First-principles data

isolated Ru adatom on Mo(110) with 25% Ge in the top layer
functional: DFT (PBEsol)
remark: not checked against measurements; the added element's arrangement is assumed
lowest hopping diffusion barrier: 0.745 eV
E_exch, barrier for swapping with a top-layer atom: 0.419 eV

isolated Ru adatom on Cu(100) with 25% Ga in the top layer
functional: DFT (PBEsol)
remark: not checked against measurements; the added element's arrangement is assumed
lowest hopping diffusion barrier: 0.954 eV
E_exch, barrier for swapping with a top-layer atom: 0.449 eV

single Cu adatom on a pseudomorphic monolayer Cu film on Ru(0001)
functional: DFT (PBEsol)
remark: not checked against measurements; the added element's arrangement is assumed
lowest hopping diffusion barrier: 0.088 eV

isolated Co adatom on Ta(110) with 25% In in the top layer
functional: r2SCAN+rVV10
remark: not checked against measurements; functionals disagree on its spin; the added element's arrangement is assumed
lowest hopping diffusion barrier: 1.010 eV
E_exch, barrier for swapping with a top-layer atom: 0.907 eV

single adatom of Mo on the W(110) substrate capped with one pseudomorphic Pd layer
functional: RPBE
remark: not checked against measurements; functionals disagree on its spin; the added element's arrangement is assumed
lowest hopping diffusion barrier: 0.247 eV